Compound & System & Functional & Remark & Common logarithm of the forward rate coefficient in s⁻¹, with zero-point correction, at 125 °C & Common logarithm of the forward rate coefficient in s⁻¹, with zero-point correction, at 400 °C \\
\hline
SiO2/Si0.75Ge0.25(001) interface with the Si0.75Ge0.25 strained to Si & Si dangling bond (backed by two Si and one Ge, a model of the Pb1 centre) near the interface, 1.0 Å into the Si0.75Ge0.25 from interface 1, total charge -1, reaction: Si-H + H in a bond of the channel → bare Si + H2 & HSE06 + transition-state theory with a kT/h prefactor & one path at one site in one model; the bonds that change differ from those named; the reactants have a lower arrangement; this method missed its lab check & -1.1 & 4.9 \\